Computed values

With r²SCAN molecular dynamics, we obtain for the recoil ejection of F from the surface of initially bare α-Al2O3(0001), then modified (O replaced by 2 F: 0.7 per nm²) (kick along the outward normal to the F atom, which has 3 F-Al bonds to the surface and lies 2.33 Å below the highest atom, 1.37 nm² cell at 0 K, one trajectory after a recoil of 14.97 eV) a magnetic moment within the F's atomic spheres (at 43.19 fs) of 0.00 μB and a magnetic moment within the F's atomic spheres (at 52.34 fs) of 0.26 μB.
Calculations on the recoil ejection of F from the surface of initially bare cubic TaN(100), then modified (added F: 1.3 per nm²) (single recoil event of 6.29 eV, outermost F knocked outward at 0° to the surface normal, 1 F-Ta bond to the substrate, 0.77 nm² supercell at 0 K) with r²SCAN molecular dynamics (remark: the fragment may still share charge with the slab where its flight was stopped) yield a magnetic moment within the F's atomic spheres (at 7 fs) of 0.00 μB, a magnetic moment within the F's atomic spheres (at 15.13 fs) of 0.00 μB, a magnetic moment within the F's atomic spheres (at 23.03 fs) of 0.00 μB, a magnetic moment within the F's atomic spheres (at 33.92 fs) of 0.23 μB and a magnetic moment within the F's atomic spheres (at 46.02 fs) of 0.33 μB.